DFT-r2SCAN gives an interstitial Ni atom (Ni(i)) in rutile titanium dioxide [#136] a Bader charge of the Ni atom (defect charge +4) of 1.51 e, a Bader charge of the Ni atom (defect charge +3) of 1.39 e, a Bader charge of the Ni atom (defect charge +2) of 1.24 e and a Bader charge of the Ni atom (defect charge 0) of 0.69 e.
rev-vdW-DF2 predicts that Cl_Bi in free-standing monolayer BiOCl (remark: one charge is never the lowest in HSE06 (negative U); such values missed their lab check) has a transition level above valence band (0/-1) of 1.25 eV, a transition level below conduction band (0/-1) of 1.50 eV and a transition level relative to the vacuum level (0/-1) of -6.41 eV.
r2SCAN+rVV10 gives the band of the rock of CH3 bonded to N (mixed with the antisymmetric N-C stretch of CH3 bonded to N; the 4th highest in wavenumber of 4 such; one mode per cell) at the reacting site before the step O-H* + O-SiMe2(NMe2)* → (O)2SiMe2* + HNMe2 (earlier: SiMe2(NMe2)2 binds at O-H and loses NMe2 as HNMe2) on amorphous SiO2 with 4.1 OH/nm² (cell area 1.5 nm²) (remark: one small patch, and a learned potential made the glass) a share of the named motion in the band of 64 %.
HSE06 ΔSCF on r2SCAN geometries predicts that an In atom (with a share of the trapped electrons; neighbours O at 2.16, 2.17, 2.21 and 2.25 Å; nearest metal Zn at 2.62 Å; 2.85 Å from the defect) at interstitial H (charge -1; as a hydroxyl; nearest metals Zn at 2.4 Å, Zn at 2.4 Å, Zn at 2.6 Å, In at 2.9 Å and In at 3.0 Å) in amorphous In-Ga-Zn oxide (In:Ga:Zn = 2:1:2) (remark: not checked against measurements; a learned potential made the glass; it may ionize in a larger cell; metals trap two of the electrons, and in HSE06 such forms are almost never as stable as charge +1; includes a lasting rearrangement of the glass; without the cell's charged background, about 0.2 eV higher per unit of positive charge) has a core-level In 3d binding-energy shift (relative to its element's mean in the defect-free film) of -0.94 eV.
DFT-r2SCAN gives an interstitial Be atom (Be(i)) in beta-silicon nitride [#176] (minimum-energy geometry along the jump path) (remark: a rival form or path lies close; not checked against measurements) a relaxation volume (charge +2, Fermi level at the valence band top) of 5.2 Å³ and a relaxation volume (charge +2, Fermi level at the conduction band bottom) of 9.8 Å³.
r2SCAN+rVV10 gives ClF3 bound to hydroxylated α-Al2O3(0001), areal density of bridging OH 15.3/nm² (non-dissociative adsorption, θ = 0.73 nm⁻²) (remark: not checked against measurements) an adsorption energy (negative if bound) of -1.21 eV.
DFT-HSE06 predicts that C on O's site in wurtzite ZnO [P63mc] (charge -1, spin 1/2, about C1 symmetry, nucleus: O with 4 Zn at 1.95 to 2.03 Å, 3.24 Å from the atom with the most spin, mean of 2 alike) has a net p spin on the atom (in its PAW sphere) of 0.017 electrons.
transition-state theory with Eckart tunneling on r2SCAN-D4//ωB97X-D3(BJ) predicts that the gas-phase silylation TaF5 + SiHCl3 → Ta(SiCl3)F4 + HF (remark: not checked against measurements) has a log10 of the rate constant in cm³ molecule⁻¹ s⁻¹ (100 °C, high-pressure limit) of -37.8, a log10 of the rate constant in cm³ molecule⁻¹ s⁻¹ (200 °C, high-pressure limit) of -33.0, a log10 of the rate constant in cm³ molecule⁻¹ s⁻¹ (300 °C, high-pressure limit) of -29.8 and a log10 of the rate constant in cm³ molecule⁻¹ s⁻¹ (400 °C, high-pressure limit) of -27.5.
r2SCAN+rVV10 gives the reaction Mg(C5H5)2(g) → MgC5H5* + C5H5* (dissociative adsorption; MgC5H5 goes to the P atom and C5H5 to the Ga atom) at two bonded surface atoms (bare Ga and bare P) on GaP(110) clean surface (1.25 nm² surface cell) a zero-point correction to the adsorption energy before reaction of 0.00 eV and a zero-point correction to the reaction energy (from the separated reactants to the product) of -0.01 eV.
DFT-r2SCAN predicts that O interstitial in low-density amorphous InGaZnO4 (4.75 g/cm³) (at a site where it rests at charge 0 as a peroxide ion, with O bonded to Ga at 1.84 Å, and O bonded to Zn at 1.90 Å, In at 2.18 Å) (remark: a learned potential made the glass; not checked against measurements, and a related check on crystals missed; the RPA puts such levels lower in energy; one site in one model) has a transition level below conduction band (0/-2) of 0.84 eV.
HSEsol gives the O–O complex (O(i)–O(i)) in cubic indium oxide (ground-state structure at each charge state q) (remark: the supercell may bias an open shell's anisotropy; not checked against measurements) a slope of the formation energy with tensile biaxial strain in the (001) plane (charge +1, Fermi level at the valence band top, minimum over orientations) of -215 meV/%, a slope of the formation energy with tensile biaxial strain in the (001) plane (charge +1, Fermi level at the valence band top, maximum over orientations) of -183 meV/%, a slope of the formation energy with tensile strain under uniaxial stress along [110] (charge +1, Fermi level at the valence band top, minimum over orientations) of -134 meV/% and a slope of the formation energy with tensile strain under uniaxial stress along [110] (charge +1, Fermi level at the valence band top, maximum over orientations) of -13 meV/%.
DFT-r2SCAN gives the 11 O atoms (those within 4 Å of the defect) at an O vacancy (charge 0; the missing O was bonded to 3 In; nearest metals In at 1.3 Å, In at 2.2 Å, In at 3.0 Å, Zn at 3.3 Å and In at 3.3 Å) in amorphous In-Ga-Zn oxide (In:Ga:Zn = 5:1:6) (remark: not checked against measurements; a learned potential made the glass; includes a lasting rearrangement of the glass) a mean initial-state O 1s binding-energy shift (relative to the same atoms without the defect) of -0.04 eV.
DFT-r2SCAN predicts that Ag substituting for Co at the Σ11 (113)[1-10] symmetric tilt grain boundary in fluorite CoSi2 (substituting for Co 0.6 Å from the boundary plane, one solute atom per 0.94 nm²) (remark: not checked against measurements) has a segregation energy from a substitutional site in bulk CoSi2 (negative if bound) of -0.52 eV.
scalar-relativistic ωB97M-V predicts that a single gas-phase pair of neutral Cu and Cs atoms (classical trajectories on the repulsive branch of the lowest potential curve found, at the stated c.m. energy) (remark: not checked against measurements) has a momentum-transfer cross section (at 100 eV) of 4.42 Å², a momentum-transfer cross section (at 300 eV) of 2.83 Å², a momentum-transfer cross section (at 1000 eV) of 1.60 Å² and a momentum-transfer cross section (at 3000 eV) of 0.843 Å².
optB88-vdW//rev-vdW-DF2 predicts that the reaction OSiO* → SiO* + O* on Si-terminated TaSi2(10-12) (remark: not checked against measurements; the surface itself rearranges) has a reaction energy (each species adsorbed separately) of -0.30 eV.
r2SCAN on r2SCAN+rVV10 geometries predicts that a Si atom (in C2H6FSi; bonded to F and 2 C, and to Ru of the surface) of reacted SiMe3F (split into C2H6FSi (on Ru) and CH3 (on Ru)) on clean (110)-oriented RuAl surface (θ = 1.00 nm⁻²) (remark: other products may be lower) has a Bader charge of Si (ground state) of 2.23 e, a Bader charge of Si (with the core hole, counting its charge) of 1.49 e and an adsorbate's gain of Bader electrons with the core hole (which overstates the charge transfer) of 0.97.